Pb2MgO5 [Cmcm]
functional: G₀W₀@r2SCAN (with r2SCAN's spin-orbit coupling added)
computed smallest direct gap from G0W0 with spin-orbit coupling: 1.88 eV
lowest direct bandgap relative to the fundamental bandgap (one-shot GW with spin-orbit interaction): 0.32 eV